{"compound": "Ca₃Al₂P₄", "space_group": "C2/c, #15", "system": "substitutional Ga impurity at the Al site, 1 in 8", "method": "HSE06", "substitution energy [eV]": 0.65}
{"compound": "LaTlI", "space_group": "P-3m1, #164", "system": "2D sheet, 2 layers", "method": "r2SCAN+D3(BJ)", "nearest-neighbor distance averaged over all atoms [angstrom]": 3.155, "vertical height h between the lowest and highest atoms [angstrom]": 19.80, "mean interlayer spacing ⟨d⟩ [angstrom]": 11.52}
{"compound": "BaSrAg2Au2Sn2Se8", "space_group": "P2", "method": "HSE06", "average bond length from Ba to its 8 closest atoms [angstrom]": 3.522, "average bond length from Sr to its 8 closest atoms [angstrom]": 3.425}
{"compound": "Al4AsSb3", "space_group": "I-42m", "system": "neutral Sb vacancy (site 3 of 3), 32-atom cell, from the pure elements", "method": "LDA", "remark": "doubtful: it includes the strain energy of another functional's geometry", "defect formation energy [eV]": 3.80}
{"compound": "La₂Pd₂O₅", "space_group": "P4₂/m, #84", "system": "substitutional Ag impurity at the Pd site, 1 in 8", "method": "PBEsol", "substitution energy [eV]": 1.20}
{"compound": "YAlCO", "space_group": "R-3m", "system": "(11-20) surface, 3.4 Å film", "method": "PBEsol", "ionization energy [eV]": 3.45}
{"compound": "Ba₂Sr₂Ca₃", "space_group": "P-1, #2", "method": "SOGGA", "remark": "doubtful: it includes the strain energy of another functional's geometry", "formation energy from the elements [eV/atom]": 0.03}
{"compound": "LiTaO₂", "space_group": "P6₃/mmc, #194", "method": "LDA", "remark": "doubtful: it includes the strain energy of another functional's geometry", "formation energy from the elements [eV/atom]": -2.84}
{"compound": "Pb3Se2S", "space_group": "Cmcm", "method": "r2SCAN", "G_VRH [GPa]": 24.72, "aggregate Young's modulus Y (VRH) [GPa]": 63.98, "excess enthalpy over a mechanical mixture of P63/mmc PbS and P63/mmc PbSe [meV per atom]": 5.016, "Poisson's ratio (Voigt–Reuss–Hill average)": 0.294, "aggregate compressional wave velocity V_P [km s⁻¹]": 3.303, "transverse elastic wave velocity in the polycrystal [km s⁻¹]": 1.783}
{"compound": "MoSn3S4Te4", "space_group": "Cm", "system": "Bi substituting for Te (4-fold site), 1 in 8", "method": "rMS-RPBEl", "remark": "doubtful: the cells may differ in a second way, such as a distortion that only some of them made, so their differences needn't come from the stated change", "electronic DOS in a window of about ±0.4 eV centered on the Fermi energy [states/eV per atom]": 0.435}
{"compound": "stannite Cu₂CdGeSe₄", "space_group": "I-42m, #121", "system": "substitutional B impurity at the Ge site, 1 in 8", "method": "PBEsol", "substitution energy [eV]": 0.77}
{"compound": "Cs₂RbIn₉", "space_group": "I-4m2, #119", "method": "PBEsol", "ρ [g/cm³]": 5.543, "nearest-neighbor distance averaged over all atoms [angstrom]": 3.142, "cell length a [angstrom]": 7.072, "length of lattice vector c [angstrom]": 16.59, "average bond length from Cs to its 16 closest atoms [angstrom]": 4.155, "average bond length from Rb to its 16 closest atoms [angstrom]": 4.110}